DFT results

Q: What does r²SCAN+rVV10 give for HfO2 in the polar orthorhombic Pca2₁ phase with Al on 12.5% of the cation sublattice, layered by filling adjacent cation planes ⊥ b in turn, and charge-compensating vacancies on 3.12% of O sites (σ = 0, Hf28Al4O62 supercell)?
A: The effective coordination number of Al is 4.8, the mean bond length of Al is 1.865 Å, the effective coordination number of Hf is 6.6, the mean bond length of Hf is 2.121 Å, the effective coordination number of O is 3.2 and the mean bond length of O is 2.079 Å.